Simulation summary

Within HSE06 on r2SCAN geometries, an O atom (bonded to 3 Ga; 3.20 Å from the defect) at interstitial H (charge +1; as a hydroxyl; nearest metals Ga at 2.4 Å, Ga at 2.4 Å, Ga at 2.5 Å, Ga at 2.9 Å and Zn at 3.1 Å) in amorphous gallium-zinc oxide (5:1 Ga:Zn) (remark: such values missed their lab check; a learned potential made the glass) is found to have an electric quadrupole coupling constant C_Q of the O-17 nucleus of 5.93 MHz.
Au on Pt's site next to a vacancy of Pt in Pt (Fm-3m) (in the lowest form on its migration path) was studied in RPBE (remark: a rival form or path lies close; the same calculation in PBEsol missed its lab check), where its lowest eigenvalue of the elastic dipole tensor (positive for lattice expansion) equals -6.9 eV, its median of the three elastic dipole tensor eigenvalues (positive when the crystal tends to expand) equals -6.3 eV and its maximum eigenvalue of the elastic dipole tensor P_ij (positive = expansive) equals -6.1 eV.
Within rev-vdW-DF2, the band of the antisymmetric Si-C stretch of CH3 bonded to Si (mixed with the rock of CH3 bonded to Si; the higher in wavenumber of 2 such; one mode per cell) at the reacting site after the step SiMe3Cl → SiMe3* + Cl* on clean p(2×2)-reconstructed Si(100) surface with asymmetric dimers (supercell cross-section 1.2 nm²) (remark: the product may have lower forms) is found to have an ω_harm of 730 1/cm.
wurtzite GaN with Nd on 25% of the cation sites (stress-free, one quasi-random Ga36Nd12N48 cell) was studied in HSE06 on r2SCAN+rVV10 geometries (remark: this method missed its lab check; 4f levels left out), where its computed VBM–CBM gap (counting any defect levels) equals 2.66 eV.